Simulation summary

Compound, Symmetry, System, Functional, Remark, Result
atomic Cl on the mixed Al/Rh-terminated RhAl(110) surface, -, -, RPBE//rev-vdW-DF2, the same calculation in rev-vdW-DF2 missed its lab check, "ΔE_ads (negative for stable adsorption) -3.00 eV; E_f (vs. HCl(g), H₂(g)) -0.80 eV"
"AsH₃ on clean NiSi(010) (Pnma setting, b the shortest axis)", -, "coverage 0.89 per nm², intact", RPBE, "the thin slab distorts; the surface is metastable, as it has a lower form; at best metastable, as a reacted form is lower in r2SCAN+rVV10", shortest bond from adsorbate As to surface Ni 2.40 Å
C, Fd3̄m, "substitutional Mg (MgC), charge -2", r2SCAN, -, nearest-neighbor Mg–C distance (4 C atoms) 1.83 Å; Mg–C bond-stretching force constant (4 nearest C neighbours) 24.8 eV/Å²
monoclinic ZrO2, P21/c, "Cu on Zr's site, charge -2, spin 1/2, about C1 symmetry, nucleus: Cu with 4 O at 1.91 to 2.10 Å, part of the defect and with the most spin", HSE06, -, spin-up minus spin-down electron count in the atom's Voronoi cell 0.745 electrons; net s-electron spin within the atom's projector augmented-wave sphere 0.005 electrons; PAW-sphere p spin population of the atom -0.001 electrons; d-orbital spin population in the atom's PAW sphere 0.753 electrons
Cu2O, Pn-3m, N on O's site, r2SCAN with HSE06 band edges, a further charge may be stable; this method missed its lab check, maximum stable charge state 1 e; minimum stable charge q_min -1 e
RuAl, Pm-3m, "in compression along [111], other stresses relaxed", r2SCAN, -, lateral strain normal to both the load axis and [11̄0] at 0.8% axial compression 0.2 %; lateral strain normal to both the load axis and [11̄0] at 2% axial compression 0.5 %; lateral strain normal to both the load axis and [11̄0] at 4% axial compression 1.0 %; lateral strain normal to both the load axis and [11̄0] at 6% axial compression 1.5 %; lateral strain normal to both the load axis and [11̄0] at 8% axial compression 2.0 %; lateral strain normal to both the load axis and [11̄0] at 10% axial compression 2.5 %
the gas-phase dissociative ionization e⁻ + NbO2Cl → NbOCl + O⁺ + 2 e⁻, -, -, CCSD(T)//ωB97X-D3(BJ), not checked against measurements; a large triples correction, thermochemical threshold Eth(0 K) 20.39 eV
Al(acac) adsorbed on Al-terminated θ-CuAl2(001), -, acac: acetylacetonate, rev-vdW-DF2, the surface itself rearranges, shortest aluminum-aluminum bond from adsorbate to surface 2.65 Å; shortest C–Al bond length between adsorbate and surface 2.11 Å; shortest O–Al bond length between adsorbate and surface 1.86 Å; longest intra-adsorbate C-C bond length 1.52 Å; maximum Al–O bond distance in the adsorbate 1.90 Å; maximum C–O bond distance in the adsorbate 1.51 Å
"breaking of the Ge-O bond in a cluster model of SiGe, GeH₂(SiH₃)-OH, by HF with H₃O⁺ participation in the aqueous phase", -, "3 further explicit waters, etchant at 1 mol/L, its parts already together, associative path", ωB97M-V/SMD//B3LYP-D4, "this method missed its lab check; no saddle was found, so a constrained structure stands in for it", "ΔE_elec of TS1 (Ge–F formation, H transfer) vs. separated reactants -28.2 kJ mol⁻¹; electronic energy of the second transition state (Ge–O bond breaking) with respect to the isolated reactants -40.7 kJ mol⁻¹"
Ta₂NiS₅, Cmcm, "r2SCAN structure, axes a < b < c", r2SCAN + Boltzmann transport with a constant mean free path, "not checked against measurements; without dispersion, so weakly bound layers or chains may lie too far apart; its Fermi surface is small, so slight doping could change this greatly; it has a gap, or nearly one, in some functional, so may be no metal", "transverse orbital magnetoresistance ratio averaged over three axes for field times mean free path of 100 T nm 2.7 %; transverse orbital magnetoresistance ratio averaged over three axes for field times mean free path of 1000 T nm 70 %; longitudinal orbital magnetoresistance Δρ/ρ at Bℓ = 100 T nm, averaged over three axes 0.88 %; longitudinal orbital magnetoresistance Δρ/ρ at Bℓ = 1000 T nm, averaged over three axes 9.5 %"
α-cristobalite SiO2(101) with 4.9 single silanols per nm², -, "C atom (in CH4AlO; bonded to 3 H and Al) of the adsorbed product of the step O-AlMe2* + H2O → O-AlMe(OH)* + CH4 (earlier: AlMe3 monomer binds at O-H and loses Me as CH4), coverage 0.61 per nm²", PBEsol ΔSCF on r2SCAN+rVV10 geometries, "its lab check passed, but had no case like this; the product may have lower forms", "C 1s core-level binding energy (CLBE, from the surface's pre-adsorption vacuum level, aligned to one measured peak) 289.21 eV"
gas-phase reaction WCl5(C2H4) → WCl5 + C2H4, -, -, CCSD(T)//PBE0-D3(BJ), spin-orbit coupling is treated only roughly, enthalpy of bond dissociation at 298 K 29.4 kJ mol⁻¹
amorphous Ga-Zn oxide (Ga:Zn = 1:5), -, "Zn atom (neighbours O at 1.93, 2.05, 2.12 and 2.13 Å; H at 1.70 Å; nearest metal Zn at 3.04 Å; 1.7 Å from the defect) at interstitial H (charge 0; as H on metal; nearest metals Zn at 1.7 Å, Zn at 1.7 Å, Ga at 2.9 Å, Zn at 3.0 Å and Zn at 3.1 Å)", HSE06 on r2SCAN geometries, a learned potential made the glass; the structure isn't a minimum in HSE06; the isotropic part lacks core polarization; this form is never the stable one in HSE06, isotropic ⁶⁷Zn hyperfine coupling constant -52.4 MHz; principal ⁶⁷Zn hyperfine coupling constant of smallest magnitude -33.1 MHz; intermediate-magnitude principal value of the ⁶⁷Zn hyperfine tensor -53.6 MHz; largest-magnitude principal component of the zinc-67 hyperfine interaction -70.4 MHz
Ru(0001) (clean surface), -, "reaction Ru(tmm)(CO)3 → Ru(tmm)(CO)2* + CO* (Ru(tmm)(CO)3 = tricarbonyl(trimethylenemethane)ruthenium) at a full inhibitor layer of 2,2,6,6-tetramethyl-3,5-heptanedione (enol) (bound by Hthd → C11H19O2* + ½ H2; 1.9 per nm²), less one molecule per cell,, 1.57 nm² cell, gas at 10 Pa", transition-state theory on r2SCAN+rVV10, "not checked against measurements; the inhibitors move aside, over an unknown barrier; with estimated vibrations", "decadic logarithm of the reverse reaction rate constant, k in s⁻¹, at 250 °C 10.1; lg of the reactive collision probability at the surface at 250 °C 0.0"
"amorphous MoO₃ surface bearing 4.1 OH groups per square nanometer, a model of the native oxide on Mo metal", -, "reaction [C2H3O2]* + Ru(tmm)(CO)3 → [C2H3O2]Ru(tmm)(CO)2* + CO (Ru(tmm)(CO)3 = tricarbonyl(trimethylenemethane)ruthenium) at a full inhibitor layer of acetic acid (bound by AcOH + OH* → C2H3O2* + H2O; 4.1 per nm²), less one molecule per cell,, 1.46 nm² cell", HSE06-D3(BJ)//r2SCAN+rVV10, not checked against measurements; a structure isn't fully relaxed; one patch of a glass that a learned potential made; the reference layer relaxed to a lower form, "reaction energy to the adsorbed products, relative to the separated reactants 0.78 eV; reaction energy to the fully separated products, referenced to the separated reactants 0.96 eV"
ZnInGaO₄, R3m, "substitutional La on the Zn site (LaZn), ordered model, charge +1", HSE06 (partly with r2SCAN force constants) + T-matrix, "not checked against measurements; the defect's scattering is probably a little low; a weak resonance can come from the cell's size; the real, disordered material conducts heat much less well", resonant frequency of phonon–defect scattering 1.6 THz
thermal TiSi ALD cycle TiBr₄/purge/SiH₃Cl/purge on Si-terminated TiSi(210) (axes b < c < a), -, "doses: 10 Pa for 2 s then 100 Pa for 10 s, with 5 s purges", a mean-field microkinetic model on RPBE//rev-vdW-DF2 (worse than guessing on published processes), "this model missed its lab check; no growth of TiSi; that may be false, as this functional puts deposition too far uphill", net Si GPC at 400 °C 0.00 atoms/nm²; net Ti GPC at 400 °C 0.00 atoms/nm²
gaseous MgBr(NH2), -, name: amidobromomagnesium, ωB97M-V without VV10//ωB97X-D3(BJ), not checked against measurements, rotationally averaged electronic polarisability in the static limit 8.22 Å3
"OH-terminated m-HfO₂(1̄11) (terminal OH: 2.3 nm⁻², bridging OH: 2.3 nm⁻²)", -, "O atom (in HMoO3; bonded to H and Mo) of the adsorbed product of the step O-MoO2Cl* + H2O → O-MoO2(OH)* + HCl (earlier: MoO2Cl2 binds at O-H and loses Cl as HCl), coverage 0.76 per nm²", r2SCAN on r2SCAN+rVV10 geometries, the product may have lower forms, ground-state Bader charge of O -1.15 e; Bader charge of O with the core hole (hole charge included) -0.72 e; Bader electrons gained by the adsorbate upon core-hole creation (overestimates the charge transfer) 0.34
"CH₂NH(ads) → CH₂N(ads) + H(ads) on C54-TiSi₂(131) (Si/Ti termination, a < b < c)", -, -, optB88-vdW//rev-vdW-DF2, the same calculation in rev-vdW-DF2 missed its lab check, "activation barrier relative to the adsorbed reactant 1.44 eV; apparent activation barrier, referenced to the gas-phase reactant -0.79 eV"
gas-phase dissociation GaMe(iPr)⁺ → GaMe⁺ + iPr, -, -, ωB97M-V//ωB97X-D3(BJ), not checked against measurements, reaction energy for dissociation at 0 K 3.02 eV
amorphous Al₂O₃ with 7.2×10¹⁴ OH/cm², -, "reaction O-H* + MoOCl4 → O-MoOCl3* + HCl at a full inhibitor layer of bis(dimethylamino)dimethylsilane (bound by SiMe2(NMe2)2 + H* → SiC4H12N* + C2H7N; 1.8 per nm²), less one molecule per cell,, 1.11 nm² cell", r2SCAN+rVV10, one patch of a glass that a learned potential made; the slab has a lower form, transition-state Bader charge of the reacting O atom -1.25 e; transition-state Bader charge of the reacting H atom 0.53 e; transition-state Bader charge of the reacting Mo atom 2.50 e; transition-state Bader charge of the reacting Cl atom -0.62 e
gas-phase reaction TiF4 + NH3 → TiF3(NH2) + HF, -, -, transition-state theory on PBE0-D3(BJ), not checked against measurements; the saddle lies below the separated products; the barrier from the reactants' complex may be much higher, "log10(k′/s⁻¹), with k′ the pseudo-first-order rate constant at 100 Pa co-reactant and 200 °C -4.7; log10(k′/s⁻¹), with k′ the pseudo-first-order rate constant at 100 Pa co-reactant and 300 °C -3.3; log10(k′/s⁻¹), with k′ the pseudo-first-order rate constant at 100 Pa co-reactant and 400 °C -2.3"
gas-phase dissociative ionization e⁻ + SiMeF → SiMe + F⁺ + 2 e⁻, -, -, PBE0-D3(BJ)//ωB97X-D3(BJ), not checked against measurements, thermochemical threshold Eth(0 K) 23.53 eV